DFT results

cation-deficient wurtzite ZnO with 2.08% of cation sites vacant to compensate Y on 4.17% of cation sites, fully relaxed, one Zn45Y2O48 SQS, lowest unconstrained polarization switching pathway found for 48 f.u.
functional: HSE06 on r²SCAN+rVV10 geometries
calculated bandgap energy (at the transition state): 2.7 eV

gaseous W(CO)5(NMe3)⁻, doublet, anion of: pentacarbonyl(trimethylamine)tungsten
functional: ωB97X-D3(BJ)
maximum C–W–N valence angle: 178 degrees

acac* + HCOOH* → Hacac* + HCOO* on Rh(100), Hacac: acetylacetone (enol), acac: acetylacetonate
functional: r²SCAN+rVV10//rev-vdW-DF2
remark: the same calculation in rev-vdW-DF2 missed its lab check; a lower minimum lies just before the saddle; the top lies below the separated reactants or products
E_a relative to separately adsorbed reactants: -0.15 eV

GaF3(01-12) (5-fold-coordinated site), ligand transfer F* + Ga(CH3)3 → CH3* + GaF(CH3)2, which hands CH3 to a top Ga atom (originally bonded to 5 F), 2.01 nm² supercell
functional: rev-vdW-DF2//r²SCAN+rVV10
remark: r2SCAN+rVV10 missed its lab check on barriers; a more strongly bound state lies off this path; no saddle was found
overall activation energy with desorption included, taken as the largest climb from any state to a later one: 1.89 eV

additional gallium atom in the amorphous La2O3 matrix, q = +3, cell-to-cell mean
functional: r2SCAN meta-GGA
remark: a learned potential made the glass
Bader charge on the gallium (Ga) atom at the migration transition state: 1.78 e
total magnetisation at the diffusion saddle point: 0.0 μ_B
NN distance of Ga (migration transition state, TS): 1.79 angstrom
strain energy of the amorphous host at the migration saddle point: 6.63 eV

cation-deficient wurtzite AlN with 2.08% of cation sites vacant to compensate Hf on 6.25% of cation sites, (0001) thin film, in-plane biaxial strain +2%, one Al44Hf3N48 quasirandom supercell, homogeneous ferroelectric switching along the path through the planar h-BN-like configuration
functional: r2SCAN meta-GGA
remark: the same calculation in r2SCAN+rVV10 missed its lab check; real films switch at far lower fields
intrinsic switching field from the maximum slope of the energy path, forward: 22.1 MV/cm
intrinsic coercive field for backward switching, from the steepest slope of the energy path: 22.3 MV/cm

In-segregated Mo(110)/3C-SiC(111) coincidence interface, Si-terminated, substitutional at the Mo site under greatest compression, 0.84 nm² per solute, 6:5 supercell matching, rotation 19.5°, in-plane strain in SiC of 2.3% and 0.2%
functional: r2SCAN meta-GGA
remark: not checked against measurements; an idealized interface, with no sites tried inside the SiC
segregation energy ΔE_seg from a bulk Mo substitutional site (negative if bound): 0.01 eV

aluminum-doped Ga2O3 in the α (R-3c) phase (Al on 3.12% of Ga sites, 1.3×10²¹ Al atoms per cm³), periodic neutral impurities, r2SCAN lattice of the undoped host, spin-orbit coupling neglected
functional: TASK on r²SCAN geometries
remark: not checked against measurements
host-core-aligned shift of the valence band maximum (VBM) with doping: 0.008 eV
band-unfolding weight of the VBM state: 99 %
Al-projected weight of the valence-band edge: 0.1 %
dopant-induced CB edge shift (host-core reference): 0.042 eV
Bloch character retained by the conduction band edge: 100 %
Al-projected weight of the conduction-band edge: 0.5 %